DFT results

- Na$_{6}$SbPS$_{8}$ (P$\bar{4}$, tetragonal): DFT-PBE crystallographic density D$_{x}$ 2.466 g/cc, ⟨d$_{NN}$⟩ 2.480 Å, cell length a 7.124 Å, c 7.259 Å, average bond length from P to its 4 closest atoms 2.073 Å, average bond length from Sb to its 4 closest atoms 2.359 Å
- lautite (CuAsS) (Pnma, orthorhombic), (010) slab, 3.8 Å film: DFT (r2SCAN) WF 5.15 eV
- AlGa$_{2}$In$_{2}$P$_{5}$ (11$\bar{2}$0) (R3m, rhombohedral), 7.9 Å film: DFT-PBEsol surface energy 0.73 J m⁻²
- ilmenite-type SnCaO$_{3}$: PBEsol+D3 heat of formation -2.41 eV per atom